Computed values

Li2CdSiS2Se2 (space group Pc); SevenNet-l3i5 (machine-learned potential); volume 22.9 Å³ per atom
MoSiC2 (space group P-4m2), at p = 7.5 GPa; TPSS; volume 11.4 Å³ per atom
Co3Ni5Al4 (space group P3m1); SevenNet-l3i5 (machine-learned potential); bulk modulus 183 GPa
VPt4Se10 (space group C2/m); PBEsol+DMFT; largest lasting moment of a d shell in the paramagnet 1.797 μB; largest instantaneous moment of a d shell 2.316 μB; mass enhancement of the quasiparticles 2.908